Crystal; Symmetry; Method; Longitudinal sound speed in the polycrystalline material [km/s]; Polycrystalline transverse sound velocity [km/s]; Debye characteristic temperature from elastic data [K]; measured
CuNbF6; Fm-3m; SevenNet-l3i5+D3(BJ) (machine-learned potential); 4.254; 1.961; 254.7; -
orthorhombic Ag7CuBa4; Fmm2, #42; PBEsol; 3.046; 1.599; 175.9; -
cubic RhMnTiGe; F-43m, #216; LDA; 6.540; 3.450; 492.6; -
triclinic Ag4YLa3Te8; P1, #1; PBEsol; 3.159; 1.662; 177.2; -
tetragonal Au2ScMg; P4/mmm, #123; SOGGA; 3.748; 1.865; 237.6; -
monoclinic ordered Sn0.1Si0.3Ge0.6; Cm, #8; PBEsol; 5.429; 3.258; 377.6; -
orthorhombic ordered W0.5Mo0.5Co; Cmmm, #65; PBEsol; 6.035; 3.225; 460.8; -
triclinic ordered Al2STe0.5Se1.5; P1, #1; PBEsol; 3.896; 2.303; 260.1; -
tetragonal Ge; P42/mnm, #136; PBEsol; 4.716; 2.722; 304.0; "Ge (Fd-3m): longitudinal speed of sound = 5400 m/s (low frequency); Ge (cubic, Fd-3m): transverse speed of sound = 3.2 km/s; Ge (diamond type, Fd-3m): Debye temperature = 360 K"
Sc4NiPt3Sb4; P-43m; PBEsol; 4.790; 2.629; 319.6; -
In2AlGaSe4; P1; r2SCAN; 2.558; 1.482; 161.3; -
monoclinic Mo3TaZr2; P2/m, #10; PBEsol; 4.982; 2.321; 300.5; -
cubic Cu4PtMg; F-43m, #216; EAM (force field); 4.335; 2.189; 305.6; -
cubic ZnIr2Ge; Fm-3m, #225; MACE-MPA-0 (machine-learned potential); 4.325; 1.660; 232.3; -
cubic ordered NbW0.5Mo0.5; F-43m, #216; PET-OMAD-S (machine-learned potential); 4.996; 2.320; 306.2; -
V6Mo3AlZn2; Immm; PBEsol; 5.873; 2.519; 354.0; -